DFT results

According to r2SCAN+rVV10, a C atom (bonded to 3 H and Si; one of 6 alike) of intact adsorbed SiMe3(NHSiMe3) on hydroxylated m-HfO2(-111) slab with 2.3 singly coordinated and 2.3 bridge-bonded OH groups per nm² of surface (adsorbed at an areal density of 0.76/nm²) has a bond length C-H of 1.09 Å, a bond length C-Si of 1.88 Å and a height above the adsorbate-free surface's top heavy atom of 3.2 Å.

According to one-shot HSE06 on r2SCAN+rVV10 orbitals and geometries, a vacuum-separated ZrO2 (110) slab containing 8 cation planes and constructed from the non-centrosymmetric orthorhombic structure (space group Pca2_1) (polar c axis, 1 × (3 O → 2 N) per 37 Å² cell on each surface) (remark: not checked against measurements; the k-mesh can miss a band edge) has an electron affinity (from the bulk band edge, mean of both faces) of 1.09 eV.

According to LAK on r2SCAN geometries, an O atom (bonded to 1 In, 2 Ga and 1 Zn; 2.96 Å from the defect) at interstitial H (charge -1; as H on metal; nearest metals Zn at 1.6 Å, Zn at 1.8 Å, Ga at 2.8 Å, Ga at 3.0 Å and In at 3.1 Å) in a-InGaZnO4 obtained at a quenching rate of 3 K ps⁻¹ (remark: such values missed their lab check; a learned potential made the glass; usually not the lowest form at this charge) has a quadrupole coupling C_Q of ¹⁷O of -3.92 MHz.

At the RPBE ΔSCF on r2SCAN+rVV10 geometries level, a surface Ru atom (bonded to 4 H and 9 Ru; 0.1 Å above the adsorbate-free surface's top heavy atom) beside adsorbed atomic H on H-covered Ru(0001) (θ = 1 ML, fcc sites) (adsorbed at an areal density of 0.99/nm²) shows a core-level Ru 3d5/2 binding energy (from the Fermi level, calibrated to one measured line) of 279.99 eV and a core-level Ru 3d5/2 binding-energy shift (relative to the substrate's own line) of 0.00 eV.

According to HSE06, an arsenic interstitial in B-diniobium pentoxide (remark: a lower state may be missing; an unsure finite-size correction; the host's gap is unsure; this method missed its lab check) has a transition level above valence band (+5/+3) of 2.84 eV and a transition level below conduction band (+5/+3) of 1.33 eV.

At the scalar-relativistic r2SCAN level, an isolated pair of neutral Fe and W atoms (lowest electronic state found, classical scattering by the repulsive part of the potential, Fe striking W at rest, by laboratory energy) (remark: not checked against measurements) shows a nuclear stopping cross section (at 130 eV) of 179 eV Å², a nuclear stopping cross section (at 391 eV) of 360 eV Å², a nuclear stopping cross section (at 1304 eV) of 712 eV Å² and a nuclear stopping cross section (at 3911 eV) of 1190 eV Å².

According to r2SCAN on r2SCAN+rVV10 geometries, a surface Si atom (bonded to 3 Si, and to N of the adsorbate; 0.2 Å below the adsorbate-free surface's top heavy atom) beside intact adsorbed SiH3(NEt2) on bare Si(100), with buckled dimers (p(2×2)) (coverage 0.85 per nm²) (remark: at best metastable, as a reacted form is lower) has a Bader charge of Si (ground state) of 0.33 e and a Bader charge of Si (with the core hole, counting its charge) of -0.51 e.

At the HSE06 on r2SCAN geometries level, InGaZnO4 (R3m) with Zr on 25% of the In sites (3.1×10²¹ cm⁻³) (crystal with Ga and Zn in separate layers, periodic array of neutral dopants, at the undoped r2SCAN lattice, no spin-orbit coupling) (remark: this method missed its lab check) shows a rise of the absorption edge (undoped host with as many electrons in rigid bands) of 2.012 eV, an optical effective mass (undoped host with as many electrons in rigid bands) of 0.637 m_e and a unscreened plasma energy (undoped host with as many electrons in rigid bands) of 2.58 eV.

At the HSE06 on r2SCAN geometries level, a Zn atom (bonded to 4 O at 1.92 to 2.23 Å) in non-crystalline In-Zn oxide of metal composition In:Zn = 1:5 (defect-free, melt-quenched sample 2) (remark: such values missed their lab check; a learned potential made the glass) shows a quadrupole coupling C_Q of ⁶⁷Zn of 23.0 MHz.

According to HSE06, Heusler MgNi2In [Fm-3m] (crystal structure from r2SCAN) has a ballistic conductance per area (across the (001) plane) of 0.961 ×10¹⁵ S/m², a ballistic conductance per area (across the (110) plane) of 0.978 ×10¹⁵ S/m² and a ballistic conductance per area (across the (111) plane) of 1.02 ×10¹⁵ S/m².

At the r2SCAN ΔSCF level, arsenic at the nitrogen position next to arsenic at the nitrogen position in wurtzite gallium mononitride [P63mc] (charge +2, atom: As with 4 Ga at 2.31 to 2.49 Å and 1 As at 2.55 Å, part of the defect) (remark: such values missed their lab check) shows an initial-state part of the As 3d shift (relative to As on Ga's site at charge +2) of -2.91 eV.

According to a collision-limit estimate on CCSD(T)//PBE0-D3(BJ), the gas-phase reaction V(NtBu)(OMe)3 → V(NtBu)(OMe)2 + OMe (remark: not checked against measurements) has a log10 of an upper bound on the high-pressure rate constant in s⁻¹ (200 °C) of -21.3, a log10 of an upper bound on the high-pressure rate constant in s⁻¹ (300 °C) of -14.2 and a log10 of an upper bound on the high-pressure rate constant in s⁻¹ (400 °C) of -9.2.

At the ωB97M-V//ωB97X-D3(BJ) level, the gas-phase ion-pair formation e⁻ + Si2Me6 → SiMe2(SiMe3)⁺ + CH3⁻ + e⁻ (remark: not checked against measurements) shows a thermochemical threshold energy at 0 K of 9.69 eV.

According to DD-PBE0, an O vacancy in amorphous Ga-Zn oxide (Ga:Zn = 5:1) (mean over sites) (remark: a learned potential made the glass; may be too deep; leaves out levels buried in the valence band, so may be too shallow) has a filled Kohn-Sham defect level relative to the conduction band minimum (charge 0) of -3.58 eV.

According to r2SCAN + Landauer transport, the Ni-substituted (112)[1-10] STGB (Mo site) of C11b MoSi2 (areal solute density 1.22 atoms/nm²) (remark: this method missed its lab check on pure metals' clean boundaries; the functionals differ widely on the added resistance; may not be converged; sensitive to the cell, as the crystal has few channels) has a specific resistance added to the clean boundary's of 2.6 fΩ m², a specific resistance of 17.4 fΩ m², a mean electron reflection probability of 69.4 % and a Landauer conductance per area of 0.03978 ×10¹⁵ S/m².

According to r2SCAN-D4//ωB97X-D3(BJ), gas-phase SiH4 activation by IrCl3 through oxidative addition to yield IrH(SiH3)Cl3 (remark: the same calculation in ωB97M-V missed its lab check on activation energies; spin-contaminated; a lower saddle may exist; strong spin-orbit coupling is left out) has a transition-state enthalpy at 298 K (relative to the separated reactants, singlet path, step 2 of 2) of -97.5 kJ/mol.

At the scalar-relativistic r2SCAN level, an isolated pair of neutral O and Na atoms (lowest electronic state found) shows a highest occupied orbital energy (0.07 Å apart) of -2.05 eV, a highest occupied orbital energy (0.1 Å apart) of -2.05 eV, a highest occupied orbital energy (0.125 Å apart) of -1.65 eV, a highest occupied orbital energy (0.15 Å apart) of -3.14 eV, a highest occupied orbital energy (0.2 Å apart) of -8.27 eV and a highest occupied orbital energy (0.25 Å apart) of -7.24 eV.

According to r2SCAN+rVV10, the etch step (*CH2)(*O)2SiF + HF(g) → (*O)2SiF2 + *CH3 (HF breaking the Si-C back bond; CH2 in place of one of the site's O neighbours) on hydroxylated (101) surface of α-cristobalite SiO2 with 4.9 single silanol groups nm⁻² (1.63 nm² surface cell) (remark: this method missed its lab check on barriers) has an activation barrier (from the adsorbed state) of 2.33 eV, a transition-state energy (relative to the separated reactants) of 1.61 eV and a reverse barrier of 2.24 eV.

According to HSE06, Zn/Nb co-substituted wurtzite GaN with cation-site fractions of 16.7% Zn and 8.33% Nb (single-domain, fully relaxed Ga36Zn8Nb4N48 supercell, one special quasi-random structure) (remark: not checked against measurements) has an elastic constant C11 of 319 GPa, an elastic constant C12 of 129 GPa, an elastic constant C13 of 101 GPa, an elastic constant C33 of 336 GPa and an elastic constant C44 of 85 GPa.

At the RPBE//rev-vdW-DF2 level, the reaction 17 NiSi(s) + Ni(tmeda)Cl2(g) → 9 Ni2Si(s) + 1/2 Si3N4(s) + 6 SiC(s) + 1/2 SiCl4(g) + 8 H2(g) (tmeda: tetramethylethylenediamine) (remark: this method missed its lab check, putting depositions too far uphill) shows an electronic reaction energy of -2.18 eV, a reaction free energy with each gas at 1 bar (200 °C) of -8.14 eV, a reaction free energy with each gas at 1 bar (300 °C) of -9.02 eV and a reaction free energy with each gas at 1 bar (400 °C) of -9.89 eV.

At the r²SCAN level, F on O's site in amorphous In-Ga-Zn oxide (In:Ga:Zn = 2:3:1) (at an O site originally bonded to Ga at 1.87 Å, Ga at 2.04 Å, In at 2.26 Å, In at 2.41 Å, Fermi level at the conduction band minimum, against ½F2 and ½O2) (remark: a learned potential made the glass; not checked against measurements; one site in one model; may include the glass's own relaxation; in a larger cell the conduction band may take its electrons) shows a formation energy (charge -1) of 1.24 eV.

According to r2SCAN+rVV10, the reaction Cl* + H* → HCl(g) (recombinative desorption) at the two atoms of one dimer (Ge-Cl and Ge-H) on otherwise clean Si(001)-2×1, with its top three layers of Ge (2.36 nm² cell) has a zero-point correction to the activation barrier of -0.06 eV and a zero-point correction to the reaction energy (to the separated products) of -0.06 eV.

At the DD-PBE0 on HSE06 geometries level, a vacancy of O next to a vacancy of O in alpha-Al2O3 [R-3c] (charge -1, spin 1/2, about Ci symmetry, nucleus: Al with 5 O at 1.88 to 2.01 Å, 2.82 Å from the atom with the most spin, mean of 2 alike) (remark: the isotropic part lacks core polarization) shows an isotropic ²⁷Al hyperfine coupling a of 450 MHz and an axial ²⁷Al hyperfine coupling b (A∥ = a + 2b) of 14.7 MHz.

According to r2SCAN ΔSCF on r2SCAN+rVV10 geometries, a surface As atom (bonded to 2 Ga and As; level with the surface's top heavy atom; one of 4 alike) of GaAs(100)-(2×2), ending in As dimers with one H each (remark: its lab check passed, but had no case like this; its calibration, in a metal, may not carry over) has a core-level As 3d5/2 binding energy (from the vacuum level, calibrated to one measured line) of 45.59 eV.